r2SCAN predicts that Tl5Ho3 in Cmcm, no. 63 (remark: 4f moments left out) has a magnetic moment of 0.0 Bohr magnetons per atom.
PBEsol predicts that BaSr3 in Pm-3m has a formation energy per atom of 0.0 eV atom⁻¹.
BEEF-vdW, on RPBE's structures predicts that the Heusler FeCo2Ge(110) surface in Fm-3m, no. 225 has a BEEF-vdW hydrogen adsorption energy E_ads of -0.50 eV, a CH3 adsorption energy (BEEF-vdW) of 0.54 eV and a ΔE_H* − ΔE_CH3* (BEEF-vdW) of -1.04 eV.
r²SCAN+rVV10 predicts that GaZnAgTe3 in I-42d, no. 122 has an atomic volume of 30 A^3/atom.
r2SCAN predicts that the NbZr2Si2(310) surface in P4/mbm, no. 127 has a work function Φ of 4.0 eV.
r2SCAN predicts that the (11-22) surface of SrAcIn in P63/mmc has a work function Φ of 2.5 eV.
G0W0 with spin-orbit coupling gives SrZnS2O6 in P21/c, no. 14 a theoretical VBM–CBM gap of 8.4 eV.
r2SCAN predicts that the Fe3Mn5(221) surface in Cmmm, no. 65 has a work function Φ of 4.7 eV.